Calculated properties

When the reaction O-H* + O-SiCl3* → (O)2SiCl2* + HCl (later ligand exchange; following O-H* + SiCl4 → O-SiCl3* + HCl; the grafted Si is bonded to one O of the surface) on amorphous SiO2 with 4.1 OH per nm² (1.45 nm² cell) is calculated with r²SCAN+rVV10 (remark: this method missed its lab check on barriers; one patch of a glass that a learned potential made), the activation barrier is 1.13 eV and the reverse barrier (from the adsorbed products) is 1.01 eV.